DFT results

CH2CH2NCH2* → C2H4* + CH2N* on Al-terminated Ni2Al3(10-11)
functional: rev-vdW-DF2
carbon-nitrogen distance in the activated complex (bond being broken): 2.37 Å
imaginary frequency of the transition state (magnitude, rigid slab): 201 1/cm
q_Bader(ads) at the TS: -2.35 e
ZPVE correction to the forward barrier height: -0.09 eV